r2SCAN predicts that Cu substituting for Zn in BeZnS2 (space group I-42d) (1 in 8) has a calculated maximum bandgap in the neighbourhood of the Fermi energy of 3.225 eV and a calculated ε(lowest unoccupied) − ε(highest occupied) of 0.000 eV.